Calculations on F$_{5}$GeTl in C2/c with r2SCAN meta-GGA yield a calculated electronic band gap of 4.9 eV. Calculations on the (041) surface of Ag8In7IrTe8Se8 in C2 with r2SCAN+rVV10 yield a γ$_{surf}$ of 0.5 J/m².